1. TiTaSi₂ (space group R-3m, #166): PET-MAD-S 1.6 (machine-learned potential) modulus of rigidity (Hill average) 54.53 GPa, Young's modulus (Voigt–Reuss–Hill average) 144.7 GPa, c11 215.3 GPa, c12 79.32 GPa, c13 124.3 GPa, c33 167.0 GPa
2. Fe₂MnPd₂Ni₃ (space group Pmm2, #25): PET-OMat-S (machine-learned potential) (remark: not the ground state) modulus of rigidity (Hill average) 67.18 GPa, Young's modulus (Voigt–Reuss–Hill average) 176.7 GPa
3. rocksalt scandium(III) nitride (space group Fm-3m, #225): BLYP modulus of rigidity (Hill average) 146.6 GPa, Young's modulus (Voigt–Reuss–Hill average) 347.4 GPa, c11 350.8 GPa, c12 100.1 GPa, c44 162.8 GPa, Poisson's ratio from the Hill-averaged bulk and shear moduli 0.185
4. LiCo₂O₃ (space group C2/c, #15): MACE-MPA-0 (machine-learned potential) modulus of rigidity (Hill average) 65.72 GPa, Young's modulus (Voigt–Reuss–Hill average) 162.1 GPa, Poisson's ratio from the Hill-averaged bulk and shear moduli 0.233, isotropic aggregate VP 6.038 km s⁻¹, polycrystalline transverse sound velocity 3.562 km s⁻¹, θD from elastic constants 560.1 K
5. Sr₂ZrTiO₆ (space group Amm2, #38): SevenNet-l3i5+D3(BJ) (machine-learned potential) modulus of rigidity (Hill average) 37.71 GPa, Young's modulus (Voigt–Reuss–Hill average) 103.5 GPa, Poisson's ratio from the Hill-averaged bulk and shear moduli 0.372, isotropic aggregate VP 6.056 km s⁻¹, polycrystalline transverse sound velocity 2.736 km s⁻¹, θD from elastic constants 385.6 K
6. SrSnS₂ (space group P2₁/c, #14): PET-OMat-S (machine-learned potential) modulus of rigidity (Hill average) 18.03 GPa, Young's modulus (Voigt–Reuss–Hill average) 45.53 GPa, ω_max(Γ) of the simulation cell 252.6 1/cm, Poisson's ratio from the Hill-averaged bulk and shear moduli 0.262, isotropic aggregate VP 3.700 km s⁻¹, polycrystalline transverse sound velocity 2.100 km s⁻¹
7. In₂GaAlO₆ (space group P-6m2, #187): DFT (PBEsol) modulus of rigidity (Hill average) 83.31 GPa, Young's modulus (Voigt–Reuss–Hill average) 218.3 GPa, c11 289.4 GPa, c12 152.6 GPa, c13 136.0 GPa
8. bct carbon (space group I4/mmm, #139): r2SCAN meta-GGA modulus of rigidity (Hill average) 444.9 GPa, Young's modulus (Voigt–Reuss–Hill average) 986.7 GPa, c11 977.1 GPa, c12 179.3 GPa, c13 55.33 GPa [lab value: C (diamond, Fd-3m): shear modulus 535.7 GPa, Young's modulus 1200 GPa (approximate value)]
9. Zr₂CO (space group R-3m, #166): SevenNet-l3i5 (machine-learned potential) modulus of rigidity (Hill average) 78.65 GPa, Young's modulus (Voigt–Reuss–Hill average) 208.6 GPa, c11 334.9 GPa, c12 168.0 GPa, c13 136.3 GPa, c33 265.9 GPa
10. ordered Ga₀.₅Al₀.₅As (space group P3m1, #156): GFN1-xTB (tight binding) modulus of rigidity (Hill average) 29.42 GPa, Young's modulus (Voigt–Reuss–Hill average) 76.11 GPa, c11 104.7 GPa, c12 46.45 GPa, c13 31.66 GPa, c33 124.3 GPa
11. PbZnSSe (space group P4/mmm): PET-OMat-S (machine-learned potential) modulus of rigidity (Hill average) 27.46 GPa, Young's modulus (Voigt–Reuss–Hill average) 70.69 GPa, c11 96.96 GPa, c12 50.88 GPa, c13 25.50 GPa, c33 101.8 GPa
12. Al₂AsBi (space group P3m1, #156): LDA+SOC (remark: doubtful) modulus of rigidity (Hill average) 26.12 GPa, Young's modulus (Voigt–Reuss–Hill average) 67.70 GPa, c11 94.47 GPa, c12 41.05 GPa, c13 28.46 GPa, c33 113.1 GPa
13. PbHg₂ZnTe₄ (space group Aem2, #39): MACE-MPA-0 (machine-learned potential) modulus of rigidity (Hill average) 2.94 GPa, Young's modulus (Voigt–Reuss–Hill average) 8.56 GPa, ω_max(Γ) of the simulation cell 147.5 1/cm, energy relative to the ordered Pmm2 structure 11.93 meV atom⁻¹
14. KPtS₆I (space group P312, #149): MACE-MPA-0 (machine-learned potential) modulus of rigidity (Hill average) 7.29 GPa, Young's modulus (Voigt–Reuss–Hill average) 19.42 GPa, c11 39.74 GPa, c12 22.38 GPa, c13 11.81 GPa, c33 19.44 GPa
15. cubic zirconium oxide: DFT (PBE) modulus of rigidity (Hill average) 106.6 GPa, Young's modulus (Voigt–Reuss–Hill average) 278.3 GPa, c11 529.1 GPa, c12 92.42 GPa, c44 63.02 GPa [lab value: Young's modulus 210 GPa (cubic), C11 410 GPa (cubic, single crystal), C12 110 GPa (cubic, single crystal, Y2O3-stabilised, 4-20 wt% Y2O3), C44 60 GPa (cubic, single crystal, Y2O3-stabilised, 4-20 wt% Y2O3); ZrO2 (baddeleyite, P21/c): shear modulus 97 GPa]
16. ordered Si₀.₅Ge₀.₅ (space group I-4m2, #119): DFT (PBEsol) modulus of rigidity (Hill average) 56.24 GPa, Young's modulus (Voigt–Reuss–Hill average) 137.1 GPa, c11 164.9 GPa, c12 26.24 GPa, c13 53.05 GPa